Calculated properties

We ran r2SCAN meta-GGA on the BaPd₃Sb₄(131) surface (space group Cmcm) and found that its WF is 4.2 eV.
When the (12-31) surface of VMo2 (space group P-3m1) is calculated with r2SCAN meta-GGA, the WF is 4.0 eV.
We ran r2SCAN meta-GGA on the Ni₃ZnAlGe₅(121) surface (space group Immm) (nonmagnetic calculation) and found that its WF is 4.5 eV.
When the Mg₃GaO(210) surface (space group Pm3̄m) is calculated with DFT (PBEsol), the WF is 3.5 eV.
We ran r2SCAN+rVV10 on the (110) surface of PtTe4 (space group P4/m) and found that its WF is 4.7 eV.
When the Ta₃Ru(101) surface (space group P4/mmm) is calculated with r2SCAN meta-GGA, the WF is 3.9 eV.
When the Sc₂SnSbTe₂(110) surface (space group P4̄m2) is calculated with r2SCAN+rVV10, the WF is 4.5 eV.
When VN (Fm-3m) is measured, the work function is 3.56 eV. When the (11-22) surface of WC-type VN (space group P-6m2) is calculated with r2SCAN meta-GGA, the WF is 3.3 eV.
We ran r2SCAN meta-GGA on the (221) surface of CoNi2Pt (space group P4/mmm) and found that its WF is 4.7 eV.
We ran r2SCAN+rVV10 on the (01-11) surface of Sn3SbAs2 (space group P-3m1) and found that its WF is 4.6 eV.
When the (121) surface of TiMoC2 (space group P21/c) is calculated with r2SCAN meta-GGA, the WF is 3.9 eV.
We ran r2SCAN meta-GGA on the HfVMo(211) surface (space group Imma) and found that its WF is 3.9 eV.
We ran r2SCAN meta-GGA on the NbMo₂C₂(011̄8) surface (space group R3̄m) and found that its WF is 3.9 eV.
When the (110) surface of CaLa3In2 (space group P4/mmm) is calculated with DFT (PBEsol), the WF is 3.1 eV.
When the (0001) surface of PtTe (space group P-3m1) is calculated with r2SCAN+D4, the WF is 4.7 eV.
We ran r2SCAN meta-GGA on the (110) surface of L12 Pt3Ga (space group Pm-3m) and found that its WF is 5.0 eV.
We ran r2SCAN meta-GGA on the Ba₃Pt₄As₄(013) surface (space group Immm) and found that its WF is 2.6 eV.
When the CaPtSi(210) surface (space group P2₁3) is calculated with r2SCAN meta-GGA, the WF is 3.8 eV.
We ran r2SCAN+rVV10 on the SrHf₃S₆(101̄) surface (space group C2/m) and found that its WF is 3.8 eV.
When the (110) surface of Y4C5 (space group Pbam) is calculated with r2SCAN meta-GGA, the WF is 3.5 eV.
When the Sc₃Hf₂TaB₁₂(0001) surface (space group P6/mmm) is calculated with r2SCAN meta-GGA, the WF is 3.2 eV.
When the Na₄ScAs(112) surface (space group P4/nmm) is calculated with r2SCAN meta-GGA, the WF is 2.9 eV.
We ran r2SCAN meta-GGA on the (21-30) surface of PaB12 (space group P63/mmc) and found that its WF is 4.2 eV.
When the Bi₄Sc₂In₆Ga₄O₂₁(010) surface (space group Cm) is calculated with r2SCAN meta-GGA, the WF is 3.9 eV.